| Crystal | Symmetry | System | measured | Method | Calculated largest spacing between adjacent energy levels near the Fermi level [eV] | Calculated energy gap between occupied and unoccupied states [eV] |
|---|---|---|---|---|---|---|
| monoclinic Sn<sub>2</sub>GeS<sub>2</sub>Se<sub>4</sub> | C2/m, no. 12 | Bi<sub>Sn</sub>, 1 in every 6 substituted | - | HSE06+D3(BJ) | 0.329 | 0.000 |
| AgGaBr2I2 | P1 | neutral He interstitial, 30-atom cell | - | HSE | 3.716 | 3.716 |
| orthorhombic Mg<sub>2</sub>GeO<sub>4</sub> | Imma, no. 74 | Ti<sub>Ge</sub>, 1 in every 4 substituted | Mg2GeO4 (spinel, Fd-3m): optical gap 5.1 eV (film, spectroscopic ellipsometry) | HSE | 4.656 | 4.656 |
| orthorhombic Al<sub>3</sub>GaP<sub>2</sub>Sb<sub>2</sub> | Amm2, no. 38 | In<sub>Ga</sub>, 1 in every 4 substituted | - | r²SCAN | 0.761 | 0.761 |